Computed values

According to r2SCAN with semicore states, a Ga atom (bonded to 5 O at 1.88 to 2.11 Å) in amorphous ternary oxide containing indium and gallium in a mole ratio of 1 to 2 (defect-free, quenched sample 2) (remark: such values missed their lab check; a learned potential made the glass) has a quadrupole coupling C_Q of ⁷¹Ga of 22.9 MHz. According to HSE06 on r2SCAN geometries, a Ga atom (bonded to 4 O at 1.83 to 1.89 Å) in low-density amorphous InGaZnO$_{4}$ (5.53 g/cm³) (defect-free, quenched sample 2) (remark: such values missed their lab check; a learned potential made the glass) has a quadrupole coupling C_Q of ⁷¹Ga of -16.5 MHz. At the r2SCAN level, a Ga atom (bonded to 4 O at 1.80 to 1.94 Å) in amorphous oxide with a metal composition of In:Ga:Zn = 1:3:6 (defect-free, quenched sample 1) (remark: such values missed their lab check; a learned potential made the glass) shows a quadrupole coupling C_Q of ⁷¹Ga of 26.6 MHz and a field-gradient asymmetry η of 0.70. At the HSE06 on r2SCAN geometries level, a Ga atom (bonded to 5 O; 2.77 Å from the defect) at interstitial H (charge -1; as a hydroxyl; nearest metals Ga at 2.5 Å, In at 2.6 Å, In at 2.7 Å, Ga at 2.8 Å and In at 3.1 Å) in amorphous In-Ga-Zn oxide (In:Ga:Zn = 4:1:1) (remark: such values missed their lab check; a learned potential made the glass; metals trap two of the electrons, and in HSE06 such forms are almost never as stable as charge +1; includes a lasting rearrangement of the glass) shows a quadrupole coupling C_Q of ⁷¹Ga of 27.6 MHz. At the r2SCAN level, a Ga atom (bonded to 4 O at 1.83 to 1.88 Å) in amorphous In-Ga-Zn oxide (In:Ga:Zn = 2:1:3) (defect-free, quenched sample 1) (remark: such values missed their lab check; a learned potential made the glass) shows a quadrupole coupling C_Q of ⁷¹Ga of -19.6 MHz and a field-gradient asymmetry η of 0.17. According to HSE06 on r2SCAN geometries, a Ga atom (bonded to 4 O; 3.45 Å from the defect) at an O vacancy (charge +2; the missing O was bonded to 1 In and 2 Ga; nearest metals Ga at 2.1 Å, In at 2.4 Å, Ga at 2.5 Å, Ga at 3.2 Å and Ga at 3.4 Å) in amorphous oxide with a metal composition of In:Ga:Zn = 1:2:1 (remark: such values missed their lab check; a learned potential made the glass) has a quadrupole coupling C_Q of ⁷¹Ga of 7.3 MHz. According to LAK on r2SCAN geometries, a Ga atom (bonded to 4 O at 1.83 to 1.87 Å) (the highest in coupling of 4 such) in amorphous In-Ga-Zn oxide (In:Ga:Zn = 1:4:1) (defect-free, quenched sample 1) (remark: such values missed their lab check; a learned potential made the glass) has a quadrupole coupling C_Q of ⁷¹Ga of 19.6 MHz. At the LAK on r2SCAN geometries level, a Ga atom (bonded to 5 O; 2.18 Å from the defect) at an O vacancy holding two H (charge +2; as one H on metal and a hydroxyl; the missing O was bonded to 3 Ga; nearest metals Ga at 1.8 Å, Ga at 1.9 Å, Ga at 2.2 Å, Ga at 2.8 Å and Ga at 2.9 Å) in Ga$_{2}$O$_{3}$ in the amorphous phase (remark: such values missed their lab check; a learned potential made the glass; the sign means little, as η is near 1) shows a quadrupole coupling C_Q of ⁷¹Ga of -10.4 MHz. At the r2SCAN with semicore states level, a Ga atom (bonded to 4 O at 1.81 to 1.87 Å) in amorphous oxide with a metal composition of In:Ga:Zn = 1:1:4 (defect-free, quenched sample 1) (remark: such values missed their lab check; a learned potential made the glass; the sign means little, as η is near 1) shows a quadrupole coupling C_Q of ⁷¹Ga of 13.8 MHz. According to HSE06 on r2SCAN geometries, a Ga atom (bonded to 4 O; 3.67 Å from the defect) at an O vacancy (charge +2; the missing O was bonded to 3 Ga; nearest metals Ga at 2.3 Å, Ga at 2.6 Å, Ga at 2.8 Å, Ga at 2.8 Å and Zn at 2.9 Å) in amorphous oxide with a metal composition of In:Ga:Zn = 1:3:2 (remark: such values missed their lab check; a learned potential made the glass; the sign means little, as η is near 1) has a quadrupole coupling C_Q of ⁷¹Ga of 18.4 MHz. According to r2SCAN, a Ga atom (bonded to 4 O; 3.54 Å from the defect) at an O vacancy (charge +2; the missing O was bonded to 3 In and 1 Ga; nearest metals Ga at 2.1 Å, In at 2.4 Å, In at 2.6 Å, Ga at 3.2 Å and In at 3.3 Å) in amorphous In-Ga oxide (In:Ga = 2:1) (remark: such values missed their lab check; a learned potential made the glass) has a quadrupole coupling C_Q of ⁷¹Ga of 22.1 MHz and a field-gradient asymmetry η of 0.48. According to LAK on r2SCAN geometries, a Ga atom (bonded to 4 O; 3.74 Å from the defect) at an O vacancy (charge +2; the missing O was bonded to 1 Ga and 3 Zn; nearest metals Zn at 2.1 Å, Zn at 2.2 Å, Zn at 2.3 Å, Ga at 2.4 Å and Zn at 3.5 Å) in amorphous ternary oxide containing gallium and zinc in a mole ratio of 1 to 5 (remark: such values missed their lab check; a learned potential made the glass; includes a lasting rearrangement of the glass) has a quadrupole coupling C_Q of ⁷¹Ga of 20.1 MHz. At the HSE06 on r2SCAN geometries level, a Ga atom (bonded to 4 O at 1.82 to 1.90 Å) in amorphous oxide with a metal composition of In:Ga:Zn = 4:2:3 (defect-free, quenched sample 6) (remark: such values missed their lab check; a learned potential made the glass; the sign means little, as η is near 1) shows a quadrupole coupling C_Q of ⁷¹Ga of -13.2 MHz. According to r2SCAN, a Ga atom (bonded to 4 O; 3.01 Å from the defect) at interstitial H (charge -1; as a hydroxyl; nearest metals Zn at 2.5 Å, In at 2.6 Å, In at 2.6 Å, Zn at 2.9 Å and Ga at 3.0 Å) in amorphous oxide with a metal composition of In:Ga:Zn = 2:2:1 (remark: such values missed their lab check; a learned potential made the glass; metals trap two of the electrons, and in HSE06 such forms are almost never as stable as charge +1; includes a lasting rearrangement of the glass) has a quadrupole coupling C_Q of ⁷¹Ga of 13.3 MHz and a field-gradient asymmetry η of 0.49. According to HSE06 on r2SCAN geometries, a Ga atom (bonded to 4 O; to 5 O without the defect; 2.43 Å from the defect) at interstitial H (charge -1; as a hydroxyl; nearest metals Ga at 2.4 Å, In at 2.6 Å, In at 2.7 Å, Ga at 2.8 Å and Ga at 2.9 Å) in amorphous In-Ga oxide (In:Ga = 1:1) (remark: such values missed their lab check; a learned potential made the glass; the structure isn't a minimum in HSE06; metals trap two of the electrons, and in HSE06 such forms are almost never as stable as charge +1; includes a lasting rearrangement of the glass) has a quadrupole coupling C_Q of ⁷¹Ga of -10.9 MHz. At the LAK on r2SCAN geometries level, a Ga atom (bonded to 4 O; 2.76 Å from the defect) at an O vacancy holding one H (charge +1; as H on metal; the missing O was bonded to 3 Ga; nearest metals Ga at 1.8 Å, Ga at 2.2 Å, Ga at 2.3 Å, Ga at 2.8 Å and Ga at 3.4 Å) in amorphous In-Ga oxide (In:Ga = 1:5) (remark: such values missed their lab check; a learned potential made the glass) shows a quadrupole coupling C_Q of ⁷¹Ga of 21.6 MHz.